DFT results

Q: What does scalar-relativistic r2SCAN give for a neutral P atom interacting with a neutral Sb atom in vacuum (b = 0 trajectory on the lowest electronic state found, as a function of relative translational energy) (remark: not checked against measurements)?
A: The distance of closest approach (at 1000 eV) is 0.565 Å.

Q: What does scalar-relativistic LDA give for a neutral Au atom interacting with a neutral Bi atom in vacuum (b = 0 trajectory on the lowest electronic state found, as a function of relative translational energy) (remark: not checked against measurements; lacks spin-orbit coupling, which matters here)?
A: The distance of closest approach (at 1 eV) is 1.999 Å, the distance of closest approach (at 3 eV) is 1.926 Å, the distance of closest approach (at 10 eV) is 1.777 Å, the distance of closest approach (at 30 eV) is 1.578 Å and the distance of closest approach (at 100 eV) is 1.319 Å.

Q: What does scalar-relativistic r2SCAN give for a neutral Li atom interacting with a neutral K atom in vacuum (b = 0 trajectory on the lowest electronic state found, as a function of relative translational energy) (remark: not checked against measurements)?
A: The distance of closest approach (at 1000 eV) is 0.2437 Å and the distance of closest approach (at 3000 eV) is 0.1282 Å.

Task: estimate the scalar-relativistic r2SCAN result for a neutral Be atom interacting with a neutral K atom in vacuum (b = 0 trajectory on the lowest electronic state found, as a function of relative translational energy) (remark: not checked against measurements).
Answer: distance of closest approach (at 1 eV) 2.223 Å, distance of closest approach (at 3 eV) 1.811 Å, distance of closest approach (at 10 eV) 1.304 Å, distance of closest approach (at 30 eV) 1.004 Å, distance of closest approach (at 100 eV) 0.705 Å and distance of closest approach (at 300 eV) 0.457 Å

Q: What does scalar-relativistic LDA give for a neutral Cr atom interacting with a neutral Pt atom in vacuum (b = 0 trajectory on the lowest electronic state found, as a function of relative translational energy) (remark: not checked against measurements; lacks spin-orbit coupling, which matters here)?
A: The distance of closest approach (at 1 eV) is 1.649 Å, the distance of closest approach (at 3 eV) is 1.593 Å, the distance of closest approach (at 10 eV) is 1.469 Å, the distance of closest approach (at 30 eV) is 1.293 Å and the distance of closest approach (at 100 eV) is 1.067 Å.

Q: What does scalar-relativistic Hartree-Fock give for a neutral Se atom interacting with a neutral Y atom in vacuum (b = 0 trajectory on the lowest electronic state found, as a function of relative translational energy) (remark: not checked against measurements)?
A: The distance of closest approach (at 1000 eV) is 0.622 Å and the distance of closest approach (at 3000 eV) is 0.4414 Å.

Q: What does scalar-relativistic LDA give for the As + As system (two neutral atoms in free space) (b = 0 trajectory on the lowest electronic state found, as a function of relative translational energy) (remark: not checked against measurements)?
A: The distance of closest approach (at 1 eV) is 1.617 Å, the distance of closest approach (at 3 eV) is 1.568 Å, the distance of closest approach (at 10 eV) is 1.453 Å, the distance of closest approach (at 30 eV) is 1.275 Å, the distance of closest approach (at 100 eV) is 1.025 Å and the distance of closest approach (at 300 eV) is 0.806 Å.

Task: estimate the scalar-relativistic CCSD(T) result for a neutral Rb atom interacting with a neutral Hg atom in vacuum (b = 0 trajectory on the lowest electronic state found, as a function of relative translational energy) (remark: not checked against measurements).
Answer: distance of closest approach (at 1000 eV) 0.719 Å and distance of closest approach (at 3000 eV) 0.523 Å

Task: estimate the scalar-relativistic Hartree-Fock result for a neutral P atom interacting with a neutral Re atom in vacuum (b = 0 trajectory on the lowest electronic state found, as a function of relative translational energy) (remark: not checked against measurements).
Answer: distance of closest approach (at 1000 eV) 0.575 Å and distance of closest approach (at 3000 eV) 0.4046 Å

Q: What does scalar-relativistic MP2 give for an isolated pair of neutral Ca and Ta atoms (lowest electronic state found, head-on collision, by centre-of-mass energy) (remark: not checked against measurements; lacks spin-orbit coupling, which matters here)?
A: The distance of closest approach (at 3 eV) is 1.893 Å, the distance of closest approach (at 10 eV) is 1.612 Å, the distance of closest approach (at 30 eV) is 1.358 Å and the distance of closest approach (at 100 eV) is 1.074 Å.

Task: estimate the scalar-relativistic LDA result for a neutral Li atom interacting with a neutral Br atom in vacuum (b = 0 trajectory on the lowest electronic state found, as a function of relative translational energy) (remark: not checked against measurements).
Answer: distance of closest approach (at 1 eV) 1.429 Å, distance of closest approach (at 3 eV) 1.361 Å, distance of closest approach (at 10 eV) 1.201 Å, distance of closest approach (at 30 eV) 0.961 Å, distance of closest approach (at 100 eV) 0.677 Å and distance of closest approach (at 300 eV) 0.4753 Å

Q: What does scalar-relativistic ωB97M-V give for a neutral Pd atom interacting with a neutral Ba atom in vacuum (b = 0 trajectory on the lowest electronic state found, as a function of relative translational energy) (remark: not checked against measurements)?
A: The distance of closest approach (at 1000 eV) is 0.725 Å and the distance of closest approach (at 3000 eV) is 0.524 Å.

Q: What does scalar-relativistic LDA give for a neutral K atom interacting with a neutral Ga atom in vacuum (b = 0 trajectory on the lowest electronic state found, as a function of relative translational energy) (remark: not checked against measurements)?
A: The distance of closest approach (at 1000 eV) is 0.517 Å and the distance of closest approach (at 3000 eV) is 0.3463 Å.

Task: estimate the scalar-relativistic MP2 result for an isolated pair of neutral Rh and W atoms (lowest electronic state found, head-on collision, by centre-of-mass energy) (remark: not checked against measurements; lacks spin-orbit coupling, which matters here; far from CCSD(T), as second order isn't enough).
Answer: distance of closest approach (at 1 eV) 1.630 Å, distance of closest approach (at 3 eV) 1.596 Å and distance of closest approach (at 10 eV) 1.505 Å

Task: estimate the scalar-relativistic PBE0 result for a neutral Ni atom interacting with a neutral Tc atom in vacuum (b = 0 trajectory on the lowest electronic state found, as a function of relative translational energy) (remark: not checked against measurements).
Answer: distance of closest approach (at 1000 eV) 0.602 Å and distance of closest approach (at 3000 eV) 0.4265 Å

Task: estimate the scalar-relativistic LDA result for a neutral O atom interacting with a neutral Rb atom in vacuum (b = 0 trajectory on the lowest electronic state found, as a function of relative translational energy) (remark: not checked against measurements).
Answer: distance of closest approach (at 1000 eV) 0.4231 Å and distance of closest approach (at 3000 eV) 0.2742 Å